Simulation summary

Task: estimate the WC result for the (110) surface of Fe (Fm-3m) (film 9.6 angstroms in thickness) (remark: doubtful: it includes the strain energy of another functional's geometry).
Answer: surface formation energy 3.6 J/m²
In the lab, Fe (phase not stated) shows a mean surface energy of 2 J/m² (solid, at elevated temperature).

Q: What does PW91 give for the (101) surface of Hf2N2O (I4/mmm) (film 11.2 angstroms in thickness) (remark: doubtful: it includes the strain energy of another functional's geometry)?
A: The surface formation energy is 1.0 J/m².

Task: estimate the GGA-PBE result for the (11-20) surface of CdHg2STe2 (P3m1) (9.1 Å film).
Answer: surface formation energy 0.1 J/m²

Task: estimate the GGA-PBE result for the (11-20) surface of ordered ZnS0.5Se0.5 (P3m1) (film 9.9 angstroms in thickness).
Answer: surface formation energy 0.3 J/m²

Task: estimate the PET-MAD-S 1.6 (machine-learned potential) result for the (11-20) surface of K2PtC2 (P-3m1) (film 5.2 angstroms in thickness).
Answer: surface formation energy 0.3 J/m²

Q: What does PBE+U give for the (10-10) surface of wurtzite ZnSe (film 3.4 angstroms in thickness) (remark: doubtful: it includes the strain energy of another functional's geometry)?
A: The surface formation energy is 0.2 J/m².
Measurements on ZnSe (F-43m) find a surface energy of 0.6 J/m² ((110) face, fracture energy, fracture experiments).

Q: What does Tersoff (force field) give for the (11-20) surface of CSi3 (P3m1) (film 6.7 angstroms in thickness)?
A: The surface formation energy is 0.9 J/m².

Task: estimate the GGA-PBE result for the (11-20) surface of delta-WN (P-6m2) (5.7 Å film).
Answer: surface formation energy 1.7 J/m²

Q: What does RPBE give for the (100) surface of Ti4CS (I-4m2) (film 8.9 angstroms in thickness) (remark: doubtful: it includes the strain energy of another functional's geometry)?
A: The surface formation energy is 1.0 J/m².

Q: What does GGA-PBEsol give for the (110) surface of IrCuAl2 (P4/mmm) (4.2 Å film)?
A: The surface formation energy is 1.7 J/m².

Q: What does GGA-PBEsol give for the (10-10) surface of AlCu (R-3m) (film 6.4 angstroms in thickness)?
A: The surface formation energy is 1.1 J/m².

Task: estimate the GGA-PBEsol result for the (11-20) surface of LiAgF2 (P6_3/mmc) (film 7.3 angstroms in thickness).
Answer: surface formation energy 0.6 J/m²

Task: estimate the GGA-PBE result for the (10-10) surface of NaNbS2 (P6_3/mmc) (film 14.8 angstroms in thickness).
Answer: surface formation energy 1.2 J/m²

Task: estimate the DFT-LDA result for the (10-10) surface of NbSiC2 (P63mc) (11.0 Å film).
Answer: surface formation energy 1.8 J/m²

Task: estimate the GGA-PBEsol result for the (110) surface of CoPtNi (I4mm) (9.3 Å film).
Answer: surface formation energy 2.5 J/m²

Q: What does DFT-LDA give for the (100) surface of Ti8CN3 (Cmmm) (3.5 Å film) (remark: doubtful: it includes the strain energy of another functional's geometry)?
A: The surface formation energy is 2.9 J/m².

Q: What does revPBE give for the (010) surface of Y2AlSnSi2 (C2/m) (film 4.2 angstroms in thickness)?
A: The surface formation energy is 0.9 J/m².

Q: What does SCAN give for the (010) surface of ordered Sc0.75Al0.25N (P2_1/m) (film 4.6 angstroms in thickness) (remark: doubtful: it includes the strain energy of another functional's geometry)?
A: The surface formation energy is 3.0 J/m².

Task: estimate the PET-OMat-S (machine-learned potential) result for the (100) surface of FePd2Ni4 (C2/m) (film 8.5 angstroms in thickness).
Answer: surface formation energy 2.0 J/m²

Task: estimate the PET-OMAD-S (machine-learned potential) result for the (11-20) surface of TaWN2 (P-6m2) (film 7.2 angstroms in thickness).
Answer: surface formation energy 2.5 J/m²

Task: estimate the rigid-ion Morse (force field) result for the (010) surface of ordered Mg0.5Zn0.5O (Cm) (film 4.9 angstroms in thickness).
Answer: surface formation energy 1.3 J/m²

Q: What does MACE-MPA-0 (machine-learned potential) give for the (11-20) surface of ordered MgS0.8Te0.2 (R-3m) (film 3.8 angstroms in thickness)?
A: The surface formation energy is 0.4 J/m².

Q: What does GGA-PBE give for the (11-20) surface of CoFe (P-6m2) (film 5.0 angstroms in thickness)?
A: The surface formation energy is 2.1 J/m².

Q: What does GGA-PBEsol give for the (010) surface of Na2ZnHfO4 (C2/m) (film 7.8 angstroms in thickness)?
A: The surface formation energy is 1.5 J/m².